Calculated properties

Q: What does DFT-PBEsol give for ordered Ta0.5Nb0.5C (P-1)?
A: The DOS within ~0.4 eV of EF is 0.336 states/eV per atom.

Q: What does mBEEF give for the point defect Au_Pd in PbPd2La2 (P4/mbm) (1 in 12)?
A: The DOS within ~0.4 eV of EF is 0.558 states/eV per atom.